Calculated properties

Formula & Symmetry & System & Method & Remark & Result \\
\hline
alpha-quartz silica & P3_221 & pair made of the fluorine interstitial and silicon-site tin & PBE0 & Sn_Si–F_i can rearrange into a lower defect; F_i can rearrange into a lower defect & pair binding energy ((Sn_Si–F_i)^0 from Sn_Si^0 + F_i^0, positive = bound) 0.50 eV \\
monoclinic zirconia & - & pair made of zirconium-site tantalum and zirconium-site gallium & HSE06 & - & pair binding energy ((Ga_Zr–Ta_Zr)^+ from Ga_Zr^0 + Ta_Zr^+, positive = bound) 0.13 eV; pair binding energy ((Ga_Zr–Ta_Zr)^0 from Ga_Zr^- + Ta_Zr^+, positive = bound) 0.36 eV; pair binding energy ((Ga_Zr–Ta_Zr)^- from Ga_Zr^- + Ta_Zr^0, positive = bound) 0.12 eV \\
rutile tin dioxide & - & pair made of tin-site zinc and oxygen-site nitrogen & r²SCAN & N_O–Zn_Sn(+5) may not be converged; N_O(+4) may not be converged; the host may rearrange around N_O(+4) & pair binding energy ((N_O–Zn_Sn)^5+ from N_O^4+ + Zn_Sn^+, positive = bound) 4.06 eV \\
4H-silicon carbide & P6_3mc & pair made of a silicon vacancy defect and silicon-site gallium & HSE06 & Ga_Si–v_Si(-4) may not be converged; Ga_Si–v_Si can rearrange into a lower defect; v_Si can rearrange into a lower defect & pair binding energy ((Ga_Si–Vac_Si)^4- from Ga_Si^- + Vac_Si^3-, positive = bound) -1.15 eV \\
m-hafnium oxide & - & pair made of hafnium-site yttrium and hafnium-site indium & r²SCAN & - & pair binding energy ((In_Hf–Y_Hf)^2- from In_Hf^- + Y_Hf^-, positive = bound) -0.16 eV \\
Si (silicon) & - & pair made of the oxygen interstitial and a substitutional arsenic atom & HSE06 & - & pair binding energy (Fermi level at the valence band maximum, positive = bound) 0.15 eV; pair binding energy (Fermi level in the middle of the gap, positive = bound) 0.15 eV; pair binding energy (Fermi level at the conduction band minimum, positive = bound) 0.15 eV; pair binding energy (neutral pair from neutral constituents, positive = bound) 0.15 eV \\
α-Al2O3 & R-3c & Hf on Al's site next to Si on Al's site & PBE0 & Hf_Al–Si_Al(-4) can rearrange into a lower defect; some electrons of Hf_Al–Si_Al(-4) may be the host's own; some electrons of Si_Al(-3) may be the host's own & pair binding energy ((Hf_Al–Si_Al)^4- from Hf_Al^- + Si_Al^3-, positive = bound) 2.19 eV \\
monoclinic gallium oxide & - & pair made of an oxygen vacancy defect and gallium-site titanium & PBE0 & - & pair binding energy ((Ti_Ga–Vac_O)^3+ from Ti_Ga^+ + Vac_O^2+, positive = bound) -0.74 eV; pair binding energy ((Ti_Ga–Vac_O)^+ from Ti_Ga^+ + Vac_O^0, positive = bound) -0.38 eV; pair binding energy ((Ti_Ga–Vac_O)^0 from Ti_Ga^0 + Vac_O^0, positive = bound) -0.18 eV \\
InGaZnO4 (IGZO) & P2/m & pair made of the hydrogen interstitial and indium-site tungsten, chemically ordered alloy & r²SCAN & W_In–H_i(+4) may not be converged; W_In(+3) may not be converged & pair binding energy ((W_In–H_i)^4+ from W_In^3+ + H_i^+, positive = bound) -0.67 eV \\
HfZrO4 (HZO) & Pc & pair made of a zirconium vacancy defect and hafnium-site silicon, chemically ordered alloy & PBE0 & Si_Hf–v_Zr(0) can rearrange into a lower defect; the host may rearrange around Si_Hf–v_Zr(0); Si_Hf–v_Zr can rearrange into a lower defect; v_Zr(0) can rearrange into a lower defect; the host may rearrange around v_Zr(0); v_Zr can rearrange into a lower defect & pair binding energy ((Si_Hf–Vac_Zr)^0 from Si_Hf^0 + Vac_Zr^0, positive = bound) 0.77 eV \\
Ge (germanium) & - & pair made of the lithium interstitial and a substitutional gallium atom & r²SCAN & - & pair binding energy ((Ga_Ge–Li_i)^0 from Ga_Ge^- + Li_i^+, positive = bound) 0.37 eV \\
zinc-blende AlAs & F-43m & Be on Al's site next to a vacancy of Al & HSE06 & the host may rearrange around Be_Al–v_Al(0); Be_Al–v_Al can rearrange into a lower defect; v_Al(+1) can rearrange into a lower defect; v_Al can rearrange into a lower defect & pair binding energy ((Be_Al–Vac_Al)^0 from Be_Al^- + Vac_Al^+, positive = bound) 1.08 eV \\